DFT results

PBEsol predicts that RbBeSb (space group P-6m2) has an atomic volume of 28.8 Å3/atom.
BEEF-vdW gives Mg4 Se2 Sn1 Te3 (space group R3m, #160) (+2% isotropic strain within the (0001) plane) an atomic volume of 26.7 Å3/atom.
HSE06+BSE predicts that delafossite LaCuO2 (space group R-3m, #166) (remark: doubtful) has a lowest direct exciton binding energy of 0.698 eV, an optical gap (lowest bright exciton) of 3.226 eV and a refractive index n at 589 nm with electron-hole interaction of 2.300.
OFR2 predicts that BaSn2F6 (space group Immm) has a hole effective mass (harmonic mean over directions) of 1.922 m0.
PBEsol predicts that Cd1 O8 Si2 Zn3 (space group R-3m, #166) has a softest optical mode frequency at q = 0 (negative if unstable) of 71.30 cm^-1, a relative permittivity εr (electronic contribution, averaged over directions) of 4.136, an average κL at 300 K of 3.900 W/(m·K), a κph(300 K) perpendicular to the c axis of 4.062 W/(m·K), a lattice thermal conductivity in the c direction at 300 K of 3.576 W/(m·K) and an average κL at 300 K (isotopically pure) of 3.936 W/(m·K).
rVV10 predicts that S1 Te1 W1 (space group P-3m1, #164) (remark: without LO-TO splitting) has a highest-frequency Γ mode without LO–TO splitting of 338 cm^-1.
PBEsol gives Cu1 Ta3 Zn2 (space group P4/mmm, #123) (remark: without LO-TO splitting) a highest-frequency Γ mode without LO–TO splitting of 234 cm^-1.
r2SCAN predicts that Ba1 Li2 P2 (space group I4/mmm, #139) has an atomic volume of 19.9 Å3/atom.